First-principles data

[PET-OMat-S (machine-learned potential)] AuPd₅ [C2/m]: polycrystalline shear modulus in the Voigt-Reuss-Hill approximation = 33.82 GPa, Young's modulus E in the Hill approximation = 94.76 GPa, Poisson's ratio ν_H in the Hill approximation = 0.401, longitudinal sound velocity v_l (polycrystalline) = 3.995 km s⁻¹, shear sound speed (polycrystalline) = 1.624 km s⁻¹, elastic-constant Debye temperature T_D = 218.5 K
[WC] hexagonal TaSi₂, Na on the Si site (NaSi), 16.7% Na: D(E) averaged from about 0.4 eV below to about 0.4 eV above E_F = 0.476 states/eV per atom
[r2SCAN+D3(BJ)] pyrite-type RuO₂, Se on the Ru site (SeRu), 6.25% Se: D(E) averaged from about 0.4 eV below to about 0.4 eV above E_F = 0.489 states/eV per atom
[PBEsol] BeV2O6 [C2]: polycrystalline shear modulus in the Voigt-Reuss-Hill approximation = 40.62 GPa, Young's modulus E in the Hill approximation = 96.53 GPa, Poisson's ratio ν_H in the Hill approximation = 0.188
[LDA] Zn₃Zr [P6₃/mmc], neutral Zr vacancy (VZr), 24-atom cell, Zn-rich (remark: doubtful: it includes the strain energy of another functional's geometry): E_f = 1.35 eV
[HSE06] Ni₂LaSi₂ [P4/nmm], neutral La vacancy (VLa), 30-atom cell: D(E) averaged from about 0.4 eV below to about 0.4 eV above E_F = 0.425 states/eV per atom
[HLE16] Ti₃SiO₈ [Pm]: theoretical width of the largest electronic gap close to E_F = 2.387 eV, theoretical energy gap between occupied and unoccupied states = 2.387 eV
[r2SCAN+rVV10] post-perovskite CoNaF₃(1 1 0), 5.7 Å film: maximum spin magnetic moment on a single atom = 2.626 Bohr magnetons
[M11-L] corundum-type Ga₂O₃: theoretical width of the largest electronic gap close to E_F = 3.197 eV, theoretical energy gap between occupied and unoccupied states = 3.197 eV; vs experimental value: band gap = 5.1 eV (α, corundum)
[LDA] HgKSe, (001)-oriented film, about 7 Å thick (on the ordered crystal's own axes), with Tl for the outermost K: IP = 4.52 eV
[TM] WMgSe₄ [P2/c]: D(E) averaged from about 0.4 eV below to about 0.4 eV above E_F = 0.260 states/eV per atom
[r2SCAN+rVV10] SnGe₅SeTe₅ [Pm], Bi on the Sn site (BiSn), 1 in 4 (remark: doubtful: it includes the strain energy of another functional's geometry): substitution energy = 0.77 eV